Computed values

Calculations on silver incorporated on the magnesium sublattice (Ag$_{Mg}$) (site 2 of 2) in orthorhombic MgTiGeO$_{5}$ (Amm2) (site fraction 1/6) with PBE0 yield a calculated energy gap between occupied and unoccupied states of 2.849 eV, a net spin magnetisation per cell of 1 μB and a largest local magnetic moment (spin contribution) of 0.510 μB. With r²SCAN+rVV10, we obtain for silicon incorporated on the phosphorus sublattice (Si$_{P}$) (site 2 of 2) in hexagonal Lu$_{4}$P$_{2}$S$_{3}$ (P$\bar{6}$m2) (site fraction 1/6) a calculated energy gap between occupied and unoccupied states of 0.000 eV.